Within r2SCAN+U, MnVO(PO₄) (#2) is found to have a bulk modulus divided by modulus of rigidity of 1.67, a v_l of 6.43 km/s, a S-wave velocity V_S of 3.71 km/s, a Debye-averaged speed of sound of 4.12 km/s, a T_D of 543 K and a minimum phonon thermal conductivity of 1.5 W/mK.
Within r2SCAN+rVV10 shifted to the HSE06 gap, Ag₂GaSbSe₄ (#82) is found to have a calculated absorption onset energy minus bandgap of 0.39 eV, a lowest photon energy with direct absorption coefficient α_dir ≥ 10 μm⁻¹ of 1.83 eV, a direct optical absorption coefficient α at λ = 589 nm of 33 per μm and a maximum theoretical PV efficiency for a 0.5-micrometer-thick absorber (direct absorption only) of 20.4 %.
Tl₂GeO₃ (#36) was studied in r2SCAN+rVV10, where its calculated min. direct gap (incl. SOC) equals 2.88 eV.
YTe₂S (#63) was studied in r2SCAN+rVV10, where its S 3p-band center vs. E_F (occupied states) equals -3.31 eV.